Calculated properties

diamond cubic Si (Fd$\bar{3}$m, cubic), zinc–zinc defect pair (Zn$_{\mathrm{Si}}$–Zn$_{\mathrm{Si}}$), charge -1, spin 1/2, about C2h symmetry, nucleus: Si with 1 Zn at 2.33 Å and 3 Si at 2.33 to 2.36 Å, 4.02 Å from the atom with the most spin, mean of 2 alike | r2SCAN on HSE06 geometries (remark: probably depends on the cell's size) | net spin on the atom (in its Voronoi cell): 0.002 electrons